First-principles data

tetragonal ordered CoGa0.5Al0.5 (space group P4/mmm), +1% biaxial strain in the (110) plane by PET-MAD-S 1.6 (machine-learned potential) → strain energy per atom 2.588 meV atom⁻¹, mean in-plane stress σ_∥ (positive = tensile) 3.595 GPa
orthorhombic Ga2In2P3Sb (space group Amm2), -0.8% uniaxial strain along [100] by r²SCAN → strain energy per atom 0.491 meV atom⁻¹, axial stress under uniaxial loading (tensile positive) -0.793 GPa
AgCuTa2O6 (space group R32), +0.5% uniaxial strain along [0001] by GGA-PBEsol → strain energy per atom 0.122 meV atom⁻¹, axial stress under uniaxial loading (tensile positive) 0.837 GPa
NbWCo4 (space group F-43m), -3% uniaxial strain along [001] by MACE-MPA-0 (machine-learned potential) → strain energy per atom 7.892 meV atom⁻¹, axial stress under uniaxial loading (tensile positive) -6.780 GPa
MnFeNi2 (space group Pmmm), +1.2% shear strain between [010] and [001] by PET-OMat-S (machine-learned potential) (remark: not the ground state; doubtful: it relaxed to a cell whose proportions differ from the given one's by over 8%) → strain energy per atom 0.563 meV atom⁻¹, shear component of the stress tensor 1.256 GPa
h-BN (space group P63/mmc), -0.8% uniaxial strain along [1-100] by rev-vdW-DF2 → strain energy per atom 1.573 meV atom⁻¹, axial stress under uniaxial loading (tensile positive) -6.802 GPa
Os2Hf Laves phase, +1.5% uniaxial strain along [11-20] by MACE-MPA-0 (machine-learned potential) → strain energy per atom 2.767 meV atom⁻¹, axial stress under uniaxial loading (tensile positive) 3.509 GPa
trigonal beryllium zinc oxide BeZnO2 (space group P3m1), -1.5% uniaxial strain along [1-100], other dimensions held by PET-OMAD-S+D3(BJ) (machine-learned potential) → strain energy per atom 1.540 meV atom⁻¹, axial stress under uniaxial loading (tensile positive) -3.687 GPa
SnSiO4 (space group Pc), +1.5% biaxial strain in the (001) plane by GGA-PBEsol → strain energy per atom 0.267 meV atom⁻¹, mean in-plane stress σ_∥ (positive = tensile) 0.421 GPa
Sn5GeSi10 (space group P2), +1% biaxial strain in the (100) plane by PET-MAD-S 1.6 (machine-learned potential) → strain energy per atom 1.655 meV atom⁻¹, mean in-plane stress σ_∥ (positive = tensile) 1.050 GPa
hexagonal SiO2 (space group P6_322), +0.75% biaxial strain in the (11-20) plane by CHGNet 0.3.0 (machine-learned potential) → strain energy per atom 0.826 meV atom⁻¹, mean in-plane stress σ_∥ (positive = tensile) 1.228 GPa
monoclinic Si3C2 (space group Cm), +1.6% uniaxial strain along [010], other dimensions held by MEAM (force field) (remark: doubtful: it relaxed to a cell whose proportions differ from the given one's by over 8%) → strain energy per atom 5.279 meV atom⁻¹, axial stress under uniaxial loading (tensile positive) 8.419 GPa
cubic BiRb3, -1.6% uniaxial strain along [110] by GGA-PBEsol → strain energy per atom 0.459 meV atom⁻¹, axial stress under uniaxial loading (tensile positive) -0.195 GPa
orthorhombic ZrSi2O6 (space group C222), -2% uniaxial strain along [010] by GGA-PBEsol → strain energy per atom 1.559 meV atom⁻¹, axial stress under uniaxial loading (tensile positive) -1.317 GPa
tetragonal ordered MgS0.5Se0.5 (space group P-4m2), +2.4% biaxial strain in the (001) plane by r²SCAN → strain energy per atom 4.050 meV atom⁻¹, mean in-plane stress σ_∥ (positive = tensile) 1.087 GPa
TaAsCl, ultrathin sheet, +3.2% uniaxial strain along a shortest lattice vector, other dimensions held by PET-MAD-S 1.6 (machine-learned potential) → strain energy per atom 5.206 meV atom⁻¹, σ_2D (uniaxial, tensile positive) 1.539 N/m